Computed values

elementary step SiH3Cl* + * → SiH3* + Cl* on C54-TiSi2(111) with Si termination / rev-vdW-DF2 (remark: this method missed its lab check; a pose with a barely broken bond is lower) / activation barrier from the adsorbed reactant 0.22 eV
H-free amorphous silicon oxycarbide with 9 at.% C (Si42C10O64 model), reaction Si-O + H2O → Si-OH + H-O of one molecule with one Si-O bond, one typical site, d(Si–O) = 1.63 Å, ∠Si–O–Si = 134°, attacked Si coordination 4 O, leaving O coordination 2 Si, molecule not yet present / r2SCAN+rVV10 (remark: the glass is a bond-switching model) / Bader charge of the attacked Si 3.26 e / Bader charge of the leaving O -1.63 e
Ru(CH2CHCHCH2)* + O* -> Ru* + CH2CHCHCH2O* on ruthenium(0001) / optB88-vdW//rev-vdW-DF2 (remark: this method puts whole depositions too far uphill) / reaction energy (each species adsorbed separately) 0.74 eV
ZnEt2 adsorbed on aminated monoclinic HfO2(001), with 3.8 bridging NH2 and 3.8 bridging OH per nm², intact molecule, surface coverage 0.95 nm^-2 / ωB97M-V//r2SCAN+rVV10 (remark: not checked against measurements; the surface is metastable, as it has a lower form) / adsorption energy (negative if bound) -1.17 eV
the gas-phase reaction CH2NCCH → CH2N + CHC / a collision-limit estimate on CCSD(T)//PBE0-D3(BJ) with Lindemann falloff (remark: not checked against measurements) / log10 of an upper bound on the rate constant in s⁻¹ (300 °C, in 100 Pa of N2) -22.1
amorphous WO3 with 4.1 OH/nm² (model of the native oxide on W), reaction O-H* + Hf(NEtMe)4 → O-Hf(NEtMe)3* + HNEtMe (Hf(NEtMe)4 = tetrakis(ethylmethylamido)hafnium), lateral cell area: 1.46 nm² / optB88-vdW//r2SCAN+rVV10 (remark: not checked against measurements; one patch of a glass that a learned potential made) / reaction energy (from the separated reactants to the adsorbed products) -2.72 eV / reaction energy (from the separated reactants to the separated products) -1.69 eV / reaction energy (from the separated reactants to the separated products, with the surface annealed) -2.20 eV / desorption energy of the gaseous product 1.03 eV
short-circuited WN(0001)/Pca2_1-Hf0.5Zr0.5O2(111)/WN(0001) heterostructure with each electrode terminated by its N plane, 6 cation planes thick, ordered alloy, NiAs-type WN strained to fit the film, abrupt single-domain model, polarization counted from cubic fluorite, at the interface that the polarization points away from / r2SCAN+rVV10 (remark: not checked against measurements; an electrode reconstructed) / distance from the film's outermost cations to the electrode's first plane 3.51 Å / buckling of the electrode's first plane 0.33 Å / Bader charge of the nearer half of the electrode 0.45 e/nm² / mean Bader charge of the film's outermost O -1.27 e / greatest height of the film's O beyond its outermost cations 1.13 Å
isolated Ar⁰–Ta⁰ atom pair, lowest electronic state found, classical scattering, repulsive part of the potential, vs. center-of-mass energy / scalar-relativistic Hartree-Fock (remark: not checked against measurements) / momentum-transfer cross section (at 100 eV) 4.45 Å² / momentum-transfer cross section (at 300 eV) 2.66 Å² / momentum-transfer cross section (at 1000 eV) 1.39 Å² / momentum-transfer cross section (at 3000 eV) 0.718 Å²
amorphous Ta2O5 with one added Mo atom, q = +1 e, Fermi level in mid-gap, arithmetic mean over the global-minimum sites of the cells / PBEsol on r2SCAN geometries (remark: not checked against measurements; a learned potential made the glass) / solution energy (against bulk Mo) 1.25 eV / solution energy (against a free Mo atom) -5.87 eV
Si–O bond cleavage in SiF3-OSi(OH)3 (a cluster model of SiO2) by NH3 in aqueous solution, extra explicit waters: 3, etchant: 1 M, mechanism: associative / LC-ωPBE-D3(BJ)/SMD//B3LYP-D4 (remark: this method missed its lab check) / Gibbs energy of the reactant complex relative to the separated reactants (25 °C) 14.2 kJ/mol / Gibbs energy of the first transition state relative to the separated reactants (Si-N forms, 25 °C) 30.0 kJ/mol / Gibbs energy of the first intermediate relative to the separated reactants (adduct, 25 °C) -17.1 kJ/mol / Gibbs energy of the second transition state relative to the separated reactants (Si-O forms, 25 °C) 10.4 kJ/mol / Gibbs energy of the second intermediate relative to the separated reactants (adduct, 25 °C) -16.3 kJ/mol / Gibbs energy of the third intermediate relative to the separated reactants (adduct, 25 °C) 12.7 kJ/mol
Mo(110), with half a layer of O in threefold hollows (2×1), surface Mo atom (bonded to O and 9 Mo, and to N and F of the adsorbate; 1.0 Å below the adsorbate-free surface's top heavy atom) beside reacted NF3 (split into N (on Mo) and 3 × F (on Mo)), coverage 0.89 per nm² / r2SCAN ΔSCF on r2SCAN+rVV10 geometries (remark: its lab check passed, but had no case like this; other products may be lower) / core-level Mo 3d5/2 binding energy (from the Fermi level, calibrated to one measured line) 228.44 eV / core-level Mo 3d5/2 binding-energy shift (relative to the substrate's own line) 0.54 eV / initial-state part of the Mo 3d5/2 shift (relative to the substrate's own line) 0.64 eV / final-state (screening) part of the Mo 3d5/2 shift (relative to the substrate's own line) -0.10 eV
the gas-phase dissociative electron attachment e⁻ + WF2Cl4 → WFCl4 + F⁻ / B2GP-PLYP-D3(BJ)//ωB97X-D3(BJ) (remark: not checked against measurements) / thermochemical threshold energy at 0 K 0.65 eV